Simulation summary

[hybrid DFT (HSE06)] α-quartz SiO2, B–K complex (B_Si–K_i), in its lowest form at each charge (remark: the supercell may bias an open shell's anisotropy; not checked against measurements): change in charged-state formation energy at E_F = VBM, q = +1, hydrostatic ΔV/V = -1.5% = 106 meV, change in charged-state formation energy at E_F = VBM, q = +1, hydrostatic ΔV/V = +1.5% = -98 meV, formation energy at -2% (001) biaxial strain relative to the unstrained crystal, charge state +1, Fermi level at the valence band maximum = 262 meV, strain-induced shift in formation energy for the lowest-energy defect orientation, uniaxial stress along [100], -1% strain, q = +1, E_F = E_VBM = -4 meV, strain-induced shift in formation energy for the lowest-energy defect orientation, uniaxial stress along [100], +1% strain, q = +1, E_F = E_VBM = -100 meV
[hybrid DFT (HSE06)] GaN, Si–N complex (Si_Ga–N_i), in its lowest form at each charge (remark: not checked against measurements): hydrostatic strain-induced shift in formation energy for charge state q = 0 at ΔV/V = -1.5% = 125 meV, hydrostatic strain-induced shift in formation energy for charge state q = 0 at ΔV/V = +1.5% = -121 meV, change in defect formation energy at -2% biaxial strain in the (001) plane for charge state 0 = 54 meV, change in defect formation energy at +2% biaxial strain in the (001) plane for charge state 0 = -246 meV, strain-induced shift in formation energy for the lowest-energy defect orientation, uniaxial stress along [100], -1% strain, q = 0 = -29 meV, strain-induced shift in formation energy for the lowest-energy defect orientation, uniaxial stress along [100], +1% strain, q = 0 = -70 meV
[hybrid DFT (HSE06)] Si, Au–N complex (Au_Si–N_Si), in its lowest form at each charge (remark: the spin is unsure): hydrostatic strain-induced shift in formation energy for charge state q = 0 at ΔV/V = -1.5% = -174 meV, hydrostatic strain-induced shift in formation energy for charge state q = 0 at ΔV/V = +1.5% = 157 meV, strain-induced change in formation energy of the defect in charge state 0, most favourable orientation, (001) biaxial strain of -2% = -332 meV, strain-induced change in formation energy of the defect in charge state 0, most favourable orientation, (001) biaxial strain of +2% = 229 meV, strain-induced shift in formation energy for the lowest-energy defect orientation, uniaxial stress along [110], -1% strain, q = 0 = -118 meV, strain-induced shift in formation energy for the lowest-energy defect orientation, uniaxial stress along [110], +1% strain, q = 0 = 9 meV
[hybrid DFT (HSE06)] sapphire (Al2O3), Y–H complex (Y_Al–H_i), in its lowest form at each charge (remark: not checked against measurements): change in charged-state formation energy at E_F = VBM, q = +1, hydrostatic ΔV/V = -1.5% = 388 meV, change in charged-state formation energy at E_F = VBM, q = +1, hydrostatic ΔV/V = +1.5% = -381 meV, formation energy at -2% (001) biaxial strain relative to the unstrained crystal, charge state +1, Fermi level at the valence band maximum = 1011 meV, formation energy at +2% (001) biaxial strain relative to the unstrained crystal, charge state +1, Fermi level at the valence band maximum = -767 meV, strain-induced shift in formation energy for the lowest-energy defect orientation, uniaxial stress along [100], -1% strain, q = +1, E_F = E_VBM = 146 meV, strain-induced shift in formation energy for the lowest-energy defect orientation, uniaxial stress along [100], +1% strain, q = +1, E_F = E_VBM = -162 meV
[hybrid DFT (HSE06)] diamond-cubic Ge (Fd-3m), interstitial vanadium (V, which isn't a vacancy), in its lowest form at each charge: change in charged-state formation energy at E_F = VBM, q = +2, hydrostatic ΔV/V = -1.5% = 96 meV, change in charged-state formation energy at E_F = VBM, q = +2, hydrostatic ΔV/V = +1.5% = -92 meV, formation energy relative to the unstrained crystal at -2% biaxial strain in the (001) plane, most stable orientation, defect charge +2, Fermi energy at the valence band edge = 370 meV, formation energy relative to the unstrained crystal at +2% biaxial strain in the (001) plane, most stable orientation, defect charge +2, Fermi energy at the valence band edge = 198 meV, strain-induced shift in formation energy for the lowest-energy defect orientation, uniaxial stress along [110], -1% strain, q = +2, E_F = E_VBM = 176 meV, strain-induced shift in formation energy for the lowest-energy defect orientation, uniaxial stress along [110], +1% strain, q = +2, E_F = E_VBM = 47 meV
[hybrid DFT (HSE06)] cubic BN, S–Si complex (S_N–Si_B), in its lowest form at each charge (remark: the pair may not be bound; not checked against measurements): change in charged-state formation energy at E_F = VBM, q = +1, hydrostatic ΔV/V = -1.5% = 644 meV, change in charged-state formation energy at E_F = VBM, q = +1, hydrostatic ΔV/V = +1.5% = -627 meV, formation energy relative to the unstrained crystal at -2% biaxial strain in the (001) plane, most stable orientation, defect charge +1, Fermi energy at the valence band edge = 1446 meV, formation energy relative to the unstrained crystal at +2% biaxial strain in the (001) plane, most stable orientation, defect charge +1, Fermi energy at the valence band edge = -1118 meV, strain-induced shift in formation energy for the lowest-energy defect orientation, uniaxial stress along [110], -1% strain, q = +1, E_F = E_VBM = 357 meV, strain-induced shift in formation energy for the lowest-energy defect orientation, uniaxial stress along [110], +1% strain, q = +1, E_F = E_VBM = -314 meV
[hybrid DFT (HSE06)] β-Ga2O3 (C2/m, #12), Fe–Mg complex (Fe_Ga–Mg_Ga), in its lowest form at each charge (remark: the supercell may bias an open shell's anisotropy; not checked against measurements): hydrostatic strain-induced shift in formation energy for charge state q = 0 at ΔV/V = -1.5% = 28 meV, hydrostatic strain-induced shift in formation energy for charge state q = 0 at ΔV/V = +1.5% = -33 meV, change in defect formation energy at -2% biaxial strain in the (001) plane for charge state 0 = 49 meV, change in defect formation energy at +2% biaxial strain in the (001) plane for charge state 0 = -100 meV, ΔE_f (q = 0) at -1% strain under uniaxial stress along [100] = 41 meV, ΔE_f (q = 0) at +1% strain under uniaxial stress along [100] = -46 meV
[hybrid DFT (HSE06)] HfZrO4 (Pc, #7), N–Ti complex (N_O–Ti_Hf), an ordered alloy, in its lowest form at each charge (remark: not checked against measurements): change in charged-state formation energy at E_F = VBM, q = -1, hydrostatic ΔV/V = -1.5% = -32 meV, change in charged-state formation energy at E_F = VBM, q = -1, hydrostatic ΔV/V = +1.5% = 15 meV, formation energy at -2% (001) biaxial strain relative to the unstrained crystal, charge state -1, Fermi level at the valence band maximum = -137 meV, formation energy at +2% (001) biaxial strain relative to the unstrained crystal, charge state -1, Fermi level at the valence band maximum = -1 meV, strain-induced shift in formation energy for charge state q = -1 with E_F at the valence band maximum, uniaxial stress along [100], ε = -1% = -26 meV, strain-induced shift in formation energy for charge state q = -1 with E_F at the valence band maximum, uniaxial stress along [100], ε = +1% = 10 meV